PBEsol predicts that tetragonal diplatinum silicide (at 6 GPa) has a density of electronic states g(E) within roughly 0.2 eV on either side of the Fermi level of 0.249 states/eV per atom, an average Fermi velocity of 10.43 10⁵ m/s, an unscreened plasma energy averaged over polarisation directions of 7.286 eV, a bare in-plane plasma frequency ωp,ab of 6.095 eV, an intraband plasma frequency ωp (E ∥ c) of 9.217 eV and a product of resistivity and electron mean free path, averaged over directions of 10.72 10⁻¹⁶ Ω m².
PBEsol gives YNi2 [Fd-3m] (remark: doubtful) a density of electronic states g(E) within roughly 0.2 eV on either side of the Fermi level of 0.502 states/eV per atom.
PBE gives Nb2ZrCN2 [P3m1] a density of electronic states g(E) within roughly 0.2 eV on either side of the Fermi level of 0.436 states/eV per atom.
r2SCAN+D3(BJ)-ATM gives TaSiN2 [P3m1] a density of electronic states g(E) within roughly 0.2 eV on either side of the Fermi level of 0.664 states/eV per atom, an average Fermi velocity of 2.110 10⁵ m/s, an unscreened plasma energy averaged over polarisation directions of 3.138 eV, a bare in-plane plasma frequency ωp,ab of 3.722 eV, an intraband plasma frequency ωp (E ∥ c) of 1.352 eV and a product of resistivity and electron mean free path, averaged over directions of 12.14 10⁻¹⁶ Ω m².
PBE predicts that Cu2Al3 [P-3m1] (+2% biaxial strain in the (0001) plane) has a density of electronic states g(E) within roughly 0.2 eV on either side of the Fermi level of 0.279 states/eV per atom.
LDA predicts that alpha-nickel monosulfide [P6_3/mmc] (at 5 GPa) has a density of electronic states g(E) within roughly 0.2 eV on either side of the Fermi level of 0.583 states/eV per atom and an average Fermi velocity of 3.757 10⁵ m/s.
WC gives rocksalt scandium mononitride [Fm-3m] (+2.25% biaxial strain in the (001) plane, other dimensions held) a density of electronic states g(E) within roughly 0.2 eV on either side of the Fermi level of 0.025 states/eV per atom, an energy relative to the unstrained structure of 17.82 meV per atom and an average of the two in-plane principal stresses (tension taken as positive) of 10.48 GPa.
PBEsol predicts that face-centered cubic rhenium has a density of electronic states g(E) within roughly 0.2 eV on either side of the Fermi level of 0.844 states/eV per atom, an average Fermi velocity of 7.431 10⁵ m/s, a G_Hill of 200.0 GPa, a modulus of elasticity (Hill average) of 512.7 GPa, an elastic stiffness constant C11 of 597.7 GPa and an elastic stiffness constant C12 of 288.6 GPa. Measurements on Re (P63/mmc) find a shear modulus of 180 GPa (polycrystal). Measurements on Re (hcp, P63/mmc) find a Young's modulus of 470 GPa.
PBEsol gives rocksalt scandium antimonide [Fm-3m] a density of electronic states g(E) within roughly 0.2 eV on either side of the Fermi level of 0.185 states/eV per atom, an average Fermi velocity of 6.842 10⁵ m/s, an unscreened plasma energy averaged over polarisation directions of 3.050 eV and a product of resistivity and electron mean free path, averaged over directions of 37.30 10⁻¹⁶ Ω m².
r²SCAN gives HfWAlC [P-6m2] a density of electronic states g(E) within roughly 0.2 eV on either side of the Fermi level of 0.530 states/eV per atom.
PBEsol+SOC gives LaAgPb2 [P4/nmm] (on the lattice of LaAgSb2) a density of electronic states g(E) within roughly 0.2 eV on either side of the Fermi level of 0.618 states/eV per atom.
LDA predicts that VSe [P63/mmc] (on the lattice of VP) has a density of electronic states g(E) within roughly 0.2 eV on either side of the Fermi level of 0.672 states/eV per atom and an average Fermi velocity of 3.985 10⁵ m/s.